When H in an interstitial position next to Fe in an interstitial position in elemental silicon (charge +2, spin 3/2, about Cs symmetry, nucleus: Si with 4 Si at 2.35 to 2.39 Å and 1 Fe at 2.81 Å, 2.81 Å from the atom with the most spin) is calculated with r²SCAN on HSE06 geometries, the Voronoi spin population of the atom is -0.011 electrons.